DFT results

| compound | system | functional | remark | result |
|---|---|---|---|---|
| amorphous In-Ga-Zn-O (In:Ga:Zn = 4:2:3) | In atom (bonded to 5 O; to 6 O without the defect; 3.82 Å from the defect) at an O vacancy (charge +2; the missing O was bonded to 2 In, 1 Ga and 1 Zn; nearest metals Zn at 2.0 Å, In at 2.3 Å, In at 2.4 Å, Ga at 2.5 Å and Ga at 2.7 Å) | r²SCAN | such values missed their lab check, which had only other elements; a learned potential made the glass | ¹¹⁵In quadrupolar coupling constant C_Q 268 MHz; quadrupole asymmetry parameter η 0.29 |
| amorphous In-Ga-Zn-O (In:Ga:Zn = 3:1:1) | In atom (bonded to 5 O; 3.30 Å from the defect) at an O vacancy holding two H (charge +2; as one H on metal and a hydroxyl; the missing O was bonded to 2 In and 2 Zn; nearest metals In at 2.0 Å, Zn at 2.2 Å, In at 2.4 Å, Zn at 2.7 Å and Zn at 3.1 Å) | r²SCAN | such values missed their lab check, which had only other elements; a learned potential made the glass | ¹¹⁵In quadrupolar coupling constant C_Q -279 MHz; quadrupole asymmetry parameter η 0.79 |
| amorphous-phase InGaZnO4 | In atom (bonded to 6 O; 2.98 Å from the defect) at an O vacancy holding two H (charge +2; as one H on metal and a hydroxyl; the missing O was bonded to 1 In, 1 Ga and 1 Zn; nearest metals Zn at 1.9 Å, Ga at 2.0 Å, In at 2.5 Å, Ga at 2.7 Å and Ga at 3.1 Å) | r²SCAN | such values missed their lab check, which had only other elements; a learned potential made the glass; the sign means little, as η is near 1 | ¹¹⁵In quadrupolar coupling constant C_Q -167 MHz; quadrupole asymmetry parameter η 0.91 |
| amorphous InZnO_x (In/Zn = 2/1) | In atom (bonded to 4 O at 2.06 to 2.16 Å), quenched structure 1, no defects | HSE06 on r2SCAN geometries | such values missed their lab check, which had only other elements; a learned potential made the glass | ¹¹⁵In quadrupolar coupling constant C_Q -368 MHz |